With HSE06, we obtain for C7H2NBr3 (P2_1/m, no. 11) a calculated smallest valence-to-conduction band separation at the same k-point of 4.07 eV and a calculated SOC-corrected band gap of 3.96 eV. Calculations on CaSiF6 (R-3, no. 148) with HSE06 yield a calculated smallest valence-to-conduction band separation at the same k-point of 10.20 eV and a calculated SOC-corrected band gap of 10.15 eV.